Crystal  Symmetry  System  Theory  Remark  Result
Cr2Ge3O10  Cm  -  r2SCAN+rVV10  -  lead of parallel spins over the best other order 10 meV per magnetic atom
Al1 As4 Ga1 Mg1 Sn1  I-4  -  r2SCAN+rVV10  -  volume 24.8 Å³ per atom
ZnB2O4  R-3  no spin  r2SCAN+U  -  calculated band gap 5.60 eV
Ag2 Ir2 O5  Cmcm  -  r2SCAN meta-GGA  -  magnetic moment 0.00 μB per atom
Au1 Ge1 V2  P-1  -  r2SCAN meta-GGA  -  magnetic moment 0.00 μB per atom
Be4 N4 Si1  Pmma  -  HSE06 hybrid DFT  -  calculated band gap 4.23 eV
Cd3 Hg2 Se5  P3m1  -  r2SCAN+rVV10  -  calculated band gap 0.00 eV
Bi1 C1 Ga1 O5  Pnma  -  r2SCAN+rVV10  -  calculated least direct gap 3.83 eV
Zn5Fe18O32  I-4  -  r2SCAN+U  the magnetic order is undecided  magnetic moment 0.55 μB per atom
Hg1 Sb1 Se1  R-3m  -  r2SCAN+rVV10  -  magnetic moment 0.00 μB per atom
Al1 Ir1 Mn2  Pnma  -  r2SCAN meta-GGA  -  density 9.77 g/cm³; energy above competing phases -17 meV/atom; cohesive energy 4.86 eV/atom; states at Fermi level 0.44 per eV per atom
LiNi2O(PO4)  I41md  -  r2SCAN+U  -  density 4.27 g/cm³; energy above competing phases 138 meV/atom